ordered HgS0.75Te0.25 (Cm, #8) was studied in PET-MAD-S 1.6 (machine-learned potential), where its formation enthalpy equals -0.19 eV atom⁻¹.